First-principles data

compound  symmetry  case  functional  remark  calculated electronic band gap [eV]
tetragonal ordered Mg0.4Zn0.6S  I4/mmm, #139  -  hybrid DFT (HSE06)  -  1.24
tetragonal CdSiN2  I-4m2, #119  on the lattice of CdCN2  hybrid DFT (HSE06)  doubtful  0.56